4H-SiC (space group No. 186), S substituting for C (S(C)), 4H structure, net charge +2, C3v-symmetric geometry by HSE06 at r²SCAN's lattice → mean separation of the defect's sulfur atom from 4 neighbouring silicon atoms 2.181 Å